Simulation summary

When Sc4Ru7Ge6 (scandium ruthenium germanide) (Im-3m, no. 229) is calculated with r2SCAN meta-GGA, the electrons per atom (filled shells, Ge 4p) is 2.9 and the band centre from the Fermi level (filled shells, Ge 4p) is -3.27 eV. We ran r²SCAN+U on Sr2YCu3O6 (P4/mmm) and found that its electrons per atom (filled shells, Y 4d) is 1.2, its band centre from the valence band top (filled shells, Y 4d) is -3.60 eV, its electrons per atom (filled shells, Cu 3d) is 9.3, its band centre from the valence band top (filled shells, Cu 3d) is -3.27 eV, its electrons per atom (filled shells, O 2p) is 5.2 and its band centre from the valence band top (filled shells, O 2p) is -2.77 eV. When Zr3Ga3Al (C2/m) is calculated with r2SCAN meta-GGA, the electrons per atom (filled shells, Zr 4d) is 3.1, the band centre from the Fermi level (filled shells, Zr 4d) is -1.65 eV, the electrons per atom (filled shells, Ga 4s) is 1.0, the band centre from the Fermi level (filled shells, Ga 4s) is -6.84 eV, the electrons per atom (filled shells, Ga 4p) is 2.4 and the band centre from the Fermi level (filled shells, Ga 4p) is -2.71 eV. When CrTi3Te6 (chromium titanium telluride) (R-3, no. 148) is calculated with r2SCAN meta-GGA, the electrons per atom (filled shells, Cr 3d) is 4.9, the band centre from the Fermi level (filled shells, Cr 3d) is -2.33 eV, the electrons per atom (filled shells, Ti 3d) is 2.8, the band centre from the Fermi level (filled shells, Ti 3d) is -2.25 eV, the electrons per atom (filled shells, Te 5s) is 1.8 and the band centre from the Fermi level (filled shells, Te 5s) is -11.60 eV. When C14H9Cl2N (P-1, no. 2) is calculated with r²SCAN+rVV10, the electrons per atom (filled shells, C 2p) is 2.8, the band centre from the valence band top (filled shells, C 2p) is -5.06 eV, the electrons per atom (filled shells, H 1s) is 0.7, the band centre from the valence band top (filled shells, H 1s) is -5.90 eV, the electrons per atom (filled shells, N 2p) is 3.5 and the band centre from the valence band top (filled shells, N 2p) is -3.85 eV. We ran r2SCAN meta-GGA on Sr2HfO4 (strontium hafnium oxide) (P4_2/ncm, no. 138) and found that its electrons per atom (filled shells, Hf 5d) is 1.8, its band centre from the valence band top (filled shells, Hf 5d) is -2.65 eV, its electrons per atom (filled shells, O 2p) is 5.2 and its band centre from the valence band top (filled shells, O 2p) is -1.43 eV. We ran r²SCAN+rVV10 on Tl6TaVS8 (thallium tantalum vanadium sulfide) (P-43m, no. 215) and found that its electrons per atom (filled shells, S 3p) is 4.5 and its band centre from the valence band top (filled shells, S 3p) is -1.59 eV. We ran r2SCAN meta-GGA on La12Co6In intermetallic (Im-3, no. 204) and found that its electrons per atom (filled shells, In 5s) is 1.3, its band centre from the Fermi level (filled shells, In 5s) is -5.23 eV, its electrons per atom (filled shells, In 5p) is 2.2 and its band centre from the Fermi level (filled shells, In 5p) is -1.14 eV.